{"compound": "α-CdSO4", "method": "HSE", "computed VBM–CBM gap [eV]": 5.24}
{"compound": "LiAgFe4O8", "space_group": "R3m", "method": "r²SCAN", "computed VBM–CBM gap [eV]": 0.00}
{"compound": "Al3K3S4I4", "space_group": "C2", "method": "GGA-PBE", "computed VBM–CBM gap [eV]": 3.44}
{"compound": "AuAgS", "space_group": "C2/m", "method": "HSE", "computed VBM–CBM gap [eV]": 1.67}
{"compound": "Mg2BaAs2", "space_group": "I4/mmm", "method": "HSEsol", "computed VBM–CBM gap [eV]": 0.98}
{"compound": "V2NbO6", "space_group": "C2/m", "method": "r²SCAN", "computed VBM–CBM gap [eV]": 0.00}
{"compound": "LiSbSe2", "space_group": "P-3m1", "method": "HSEsol", "computed VBM–CBM gap [eV]": 0.99}
{"compound": "PdICl", "space_group": "P21/c", "method": "r2SCAN+rVV10", "computed VBM–CBM gap [eV]": 0.92}
{"compound": "Pt3Rb2Se4", "space_group": "Fmmm", "method": "GGA-PBE", "computed VBM–CBM gap [eV]": 1.07}
{"compound": "Ba3Gd4O9", "space_group": "R32", "method": "r²SCAN", "computed VBM–CBM gap [eV]": 3.54}
{"compound": "HgIn2Te4", "space_group": "C2/m", "method": "HSE", "computed VBM–CBM gap [eV]": 1.47, "measured": "HgIn2Te4 (phase not stated): band gap 0.86 eV (298 K, defect chalcopyrite structure uncertain)"}
{"compound": "Al2(BO3)F3", "space_group": "R32", "method": "HSE", "computed VBM–CBM gap [eV]": 8.95}